Task: estimate the PBE+D3(BJ) result for the (11-20) trigonal PbZnNP surface (space group P3m1, no. 156) (7.5 Å slab).
Answer: density of states within about 0.2 eV of the Fermi energy 0.169 states/eV per atom